Compound, Space group, Theory, "E_mix (ref. Ga₂Al₂P₃As and In₂Al₂P₃As, both Pmm2) [meV/atom]"
InGaAl₂P₃As, Pmm2, PBE+D4, 0.399